crystal  symmetry  functional  minimum optical vibrational frequency [1/cm]
triclinic CuBF5  P-1, #2  r²SCAN+U+rVV10  31
CuB2O4  I-42d  r²SCAN+U  109
monoclinic UInBa2S6  P21/c, #14  r²SCAN  39
Mn3Sb2S6  Cmc21  r²SCAN+rVV10  9